r²SCAN gives Cs2KYBr6 (I4/mmm) a volume of 40.7 Å³ per atom.